First-principles data

compound  symmetry  method  remark  result
intermetallic Cu2IrHg  No. 123  HSE03  without LO-TO splitting  highest zone-center phonon 203 cm-1
Zr4In  I4/m  HSE  -  calculated band gap 0.00 eV